Computed values

Within PBE, Ti replacing Ta in Ta₂V₃Mn (R3̄m, No. 166) (25% Ti) is found to have a density of electronic states g(E) within roughly 0.4 eV on either side of the Fermi level of 0.647 states/eV per atom. Within HSE06@PBE, a neutral Te-on-Cd antisite defect (next to 3 Se and 1 Te) in Cd₂SeTe (R3m, No. 160) (28-atom cell) is found to have a calculated widest gap in the density of states around E_F of 1.319 eV and a calculated HOMO-LUMO energy gap ΔE_HL of 1.319 eV.